DFT results

formula  symmetry  system  method  remark  result
ordered Mg0.5Zn0.5O  R-3m, No. 166  R-3m-type order, 12% pairs of dissimilar atoms  DFT-PBE  -  formation energy -2.0 eV per atom
ordered Hf0.5Zr0.5O2  -  two-dimensional crystal, uniaxial strain εyy = +2%, y in-plane and ⊥ shortest lattice vector  DFT-PBEsol  -  ionization potential 7.8 eV
Suzuki phase CdNa6Cl8  -  -  DFT-PBEsol  doubtful: it includes the strain energy of another functional's geometry  formation energy -1.7 eV per atom
ordered PbS0.375Se0.625  Pm, No. 6  (001)-plane biaxial strain: -1.6%  optB88-vdW  doubtful  hole mass (harmonic mean over directions) 0.144 m_e
SbGa4AlN6  P3m1, No. 156  -  PET-OMAD-S (machine-learned potential)  without LO-TO splitting  highest zone-center phonon frequency 730 cm⁻¹
ScAuI4  C2/m, No. 12  -  DFT (LDA)  doubtful: it includes the strain energy of another functional's geometry  formation energy -1.1 eV per atom
AlFeBi2O6  Pmm2, No. 25  (001)-plane biaxial strain: -1%  rev-vdW-DF2  not the ground state  net magnetic moment 0.5 μB per atom
GeBiSbSe4  -  sheet, +2.4% biaxial strain in its plane  PET-OMat-S (machine-learned potential)  -  energy relative to the unstrained cell 5.854 meV/atom; mean in-plane stress, positive in tension 1.865 N/m